DFT results

Crystal; Functional; Remark; ΔE‡ for passage through the sheet from the most stable site [eV]
one Zn atom on free-standing monolayer 1H-MoS2 with a 21.8° tilt boundary of pentagons and heptagons, with S-S bonds; r2SCAN+rVV10; "not checked against measurements; the saddle is unconfirmed"; 0.99
individual Y atom on a free-standing 1H-WS₂ membrane with a single-atom W vacancy; rev-vdW-DF2 on r2SCAN+rVV10 geometries; "not checked against measurements; leaving the opening costs more"; 3.59